Simulation summary

r2SCAN meta-GGA predicts that Nd3Ni6Ga2 in Im-3m has a bulk elastic modulus of 98 GPa. r2SCAN+U predicts that CsPu2O6 in P-1 has an absolute value of the spin moment μ_S at the O site (SOC included) of 0.11 Bohr magnetons and a net spin magnetic moment including spin–orbit interaction of 4.76 μB per formula unit. r2SCAN meta-GGA gives SrScPt2Cu in I-4m2 an Im ε_inter at ħω = 0.5 eV of 51, an Im ε_inter at ħω = 0.75 eV of 33, an Im ε_inter at ħω = 1 eV of 23, an Im ε_inter at ħω = 1.25 eV of 17, an Im ε_inter at ħω = 1.5 eV of 21 and an Im ε_inter at ħω = 2 eV of 14. r2SCAN meta-GGA gives KBeAs in Pnma a Bader volume averaged over K sites of 22.8 Å^3, a Bader volume averaged over Be sites of 3.2 Å^3 and a Bader volume averaged over As sites of 47.4 Å^3. r2SCAN meta-GGA gives Mg4NiBi in C2/c a L* value of 80, an a* coordinate in CIELAB color space of 0.00, a b* of -1 and a C* value in CIELAB color space of 1. r2SCAN+rVV10 gives Ca2CdCl6 in C2/m an average electron effective mass of 0.55 m_e. r2SCAN meta-GGA predicts that CaZn2Ti2O7 in Imm2 has an electron effective mass along [100] of 1.6 m_e, an effective electron mass in the b direction of 9.2 m_e and an electron m* (∥ c) of 35 m_e. r2SCAN meta-GGA gives Y2Sc2Si2N in I4/mmm an Y-4d N(E_F) per eV per Y atom of 0.93, a Sc-3d N(E_F) per eV per Sc atom of 0.87, a Si-3p N(E_F) per eV per Si atom of 0.16 and a N-2p N(E_F) per eV per N atom of 0.066. r2SCAN meta-GGA predicts that SrMn3Ge2 in P63/mmc has a bare Drude plasma energy of 3.13 eV, a minimum principal-axis bare plasma energy ħω_p,min of 3.05 eV, a lowest plasmon energy of 14.01 eV, a total solar absorptance of an opaque surface of 56 %, a luminous transmittance T_lum for a 10 nm thin film of 34 % and a hyperbolic spectral bandwidth Δ(ħω) of 0.00 eV. r2SCAN+rVV10 gives Sr2Ca2Bi2Se in I4/mmm a calculated E_g (direct) of 0.96 eV and a calculated band gap with SOC of 0.54 eV. r2SCAN+rVV10 predicts that TiO(IO3)2 in Cmc21 has an elastic constant C44 of 39.0 GPa, an elastic constant C55 of 46.7 GPa and an elastic constant C66 of 38.6 GPa. HSE06 hybrid DFT gives KNa2PtO2 in Pnnm a largest magnitude of the magnetisation integrated over one Pt-centred atomic sphere of 0.44 Bohr magnetons and a largest magnitude of the magnetisation integrated over one O-centred atomic sphere of 0.20 Bohr magnetons. r2SCAN meta-GGA predicts that Cr2AlSi3 in P4mm has a net magnetic moment μ of 0.17 μB per atom. r2SCAN meta-GGA gives NaLiTcO4 in Cmcm an E(VB) − E(VB−1) in the spin channel of the valence-band maximum of 2.81 eV. r2SCAN+rVV10 predicts that BaAg2OsBr8 in P-1 has an average electron effective mass of 8.80 m_e. r2SCAN+rVV10 predicts that C16H17IN2O3 in P-1 has an effective mass of holes at an angle of 18° to [1−10] of 7.6 m_e, an effective mass of holes at an angle of 25° to [101] of 26 m_e and an effective mass of holes at an angle of 10° to [11−1] of 48 m_e. r2SCAN shifted to the HSE06 gap gives NbO2 in P21/c a calculated E_onset − E_g of 0.19 eV, an E_onset (direct absorption, α = 10/μm) of 1.29 eV, a coefficient of direct absorption for 589 nm light of 24 per μm and a theoretical maximum power conversion efficiency of a 0.5 μm thick solar cell from direct absorption of 26.6 %. r2SCAN+rVV10 predicts that CsKFe2S4 in C2 has a Bader volume averaged over Cs sites of 35.6 Å^3, a Bader volume averaged over K sites of 23.3 Å^3, a Bader volume averaged over Fe sites of 11.5 Å^3 and a Bader volume averaged over S sites of 33.0 Å^3. r2SCAN meta-GGA gives SrCaBiF2 in I4mm a L* value of 83, an a* coordinate in CIELAB color space of -14, a b* of 62 and a C* value in CIELAB color space of 63. r2SCAN+rVV10 gives Fr2NaLuCl6 in Fm-3m an average electron effective mass of 1.50 m_e. r2SCAN meta-GGA gives V2PdN in Pmmn a formation energy per atom of -0.82 eV per atom. r2SCAN meta-GGA predicts that Ba3Si6O12N2 in P-3 has a m*_DOS (electrons) of 0.52 m_e, a N_C (300 K) of 9.4e+18 cm^-3, a splitting between the lowest and second-lowest conduction bands of 1.31 eV, a hole mass of 3.0 m_e, a hole density-of-states effective mass of 3.2 m_e and a hole effective density of states (Nv) at 300 K of 1.4e+20 cm^-3. Experiment gives In2Se3 (phase not stated) a band gap of 1.3 eV (indirect, bulk). HSE06 hybrid DFT gives In2Se3 in I41/amd a calculated band gap with SOC of 1.05 eV. r2SCAN meta-GGA gives CdIr2S4 in Fd-3m a mean net atomic charge of Cd from Bader analysis of 0.88 e, a mean net atomic charge of Ir from Bader analysis of 0.61 e and a mean net atomic charge of S from Bader analysis of -0.53 e.